Simulation summary

Crystal	Method	Remark	Energy change of the surface reaction, each species adsorbed on its own [eV]
reaction CHC* → CH* + C* on Si-terminated hexagonal MoSi2(10-11)	RPBE//rev-vdW-DF2	not checked against measurements	0.21